Calculated properties

Compound & Symmetry & Functional & D(E) averaged from about 0.2 eV below to about 0.2 eV above EF [states/eV per atom] \\
\hline
In2S2Te & Immm & DFT-r2SCAN & 0.207 \\